Simulation summary

Task: estimate the r2SCAN+rVV10 result for Au₃In₂Ag (space group C2/m, monoclinic).
Answer: density of states N(E) averaged over approximately EF ± 0.2 eV 0.264 states/eV per atom